crystal, space group, functional, remark, formation enthalpy [eV per atom]
IrBiTe, P213, DFT (LDA), doubtful: it includes the strain energy of another functional's geometry, -0.24